## zirconium carbide (Fm3̄m), one added atom of silver, on a C site, having kicked out the C atom
r²SCAN results
Ag Bader charge: -0.75 e
Ag magnetic moment: 0 μB
defect relaxation volume: 26.9 Å3
d_min(Ag-C): 2.55 Å
d_min(Ag-Zr): 2.58 Å

## Ni₂Al₃ (P3̄m1), silver substitutional on nickel
r²SCAN results
Ag Bader charge: -2.23 e
Ag magnetic moment: 0 μB
defect relaxation volume: 9.3 Å3
d_min(Ag-Al): 2.49 Å
d_min(Ag-Ni): 2.76 Å

## RuTi (Pm3̄m), silver diffusing by the vacancy mechanism, Ti-site substitutional–vacancy pair, vacancy also on the Ti site
r²SCAN results
Bader charge on Ag at the saddle point: -0.33 e
μ(Ag) at the transition state: 0 μB
saddle-point relaxation volume: 1.5 Å3
minimum Ag-Ru distance at the transition state: 2.73 Å
minimum Ag-Ti distance at the transition state: 2.97 Å